Calculated properties

With PBE0-D3(BJ), we obtain for gaseous SbCl2Br a Sb-Cl distance (centre to ligand) of 2.336 Å, a Sb-Br distance (centre to ligand) of 2.489 Å, an intrinsic atomic orbital charge on the central Sb of 1.01 e and a Bader charge on the central Sb of 1.53 e.

With PBE0-D3(BJ), we obtain for gaseous SbCl2(OiPr) a Sb-Cl distance (centre to ligand) of 2.354 Å, a Sb-O distance (centre to ligand) of 1.919 Å, an intrinsic atomic orbital charge on the central Sb of 1.21 e and a Bader charge on the central Sb of 1.72 e.

Calculations on gaseous SbCl3(NCMe) (NCMe: acetonitrile) with PBE0-D3(BJ) yield a Sb-Cl distance (centre to ligand) of 2.351 Å, a Sb-N distance (centre to ligand) of 2.984 Å, an intrinsic atomic orbital charge on the central Sb of 1.11 e and a Bader charge on the central Sb of 1.66 e.

With PBE0-D3(BJ), we obtain for gaseous SbCl2(OSiMe3) a Sb-Cl distance (centre to ligand) of 2.358 Å, a Sb-O distance (centre to ligand) of 1.906 Å, an intrinsic atomic orbital charge on the central Sb of 1.23 e and a Bader charge on the central Sb of 1.75 e.